Q: What does HSEsol give for the (010) surface of ScZr5Rh6 (space group Cmmm) (13.8 Å film)?
A: The work function is 4.06 eV.

Q: What does LDA give for C substituting for S (site 3 of 3) in hexagonal Ga2S3 (space group P61) (1 in 18)?
A: The net spin moment of the cell is 2 μB and the largest spin moment on one atom is 1.637 μB.